Q: What does DFT (PBEsol) give for UMo2O6 in C2/m?
A: The magnetic moment is 0.20 μB per atom.

Q: What does HSE06 hybrid DFT give for a neutral Mg vacancy defect (10-fold site) in triclinic Pd2LaMg10 in No. 2 (26-site supercell)?
A: The average DOS within approximately ±0.4 eV of the Fermi level is 0.461 states/eV per atom.

Task: estimate the r2SCAN meta-GGA result for a (001) slab of tetragonal Ir2V in No. 141 (11.5 Å thick film).
Answer: surface energy 3.46 J/m²

Task: estimate the r2SCAN meta-GGA result for a neutral Cd vacancy defect in tetragonal CdNaSb in No. 129 (24-site supercell).
Answer: mean outward relaxation of the nearest neighbours around the defect -0.081 Å and largest displacement magnitude among host-lattice atoms 0.170 Å

Task: estimate the PBEsol+DMFT result for Ni on the Fe site in tetragonal Al2MnFe in No. 123 (sublattice concentration 1/8) (remark: doubtful: the result may owe much to the strain of another method's geometry).
Answer: max. long-lived d moment (PM state) 2.769 μ_B and max. instantaneous d moment 3.092 μ_B

Q: What does r2SCAN meta-GGA give for monoclinic Pt3PdSi4 in No. 6?
A: The average distance between Pt and its 10 nearest neighbours is 2.674 Å and the average distance between Pd and its 10 nearest neighbours is 2.674 Å.

Task: estimate the r2SCAN meta-GGA result for a (11-20) slab of trigonal Sn2Ir2Zn in No. 164 (8.7 Å thick film).
Answer: vacuum work function 4.71 eV

Q: What does HSE03 give for Fe on the Pt site in L12 Pt3Ti in No. 221 (sublattice concentration 1/24) (remark: doubtful)?
A: The net spin magnetization integrated over the cell is 1.322 μ_B.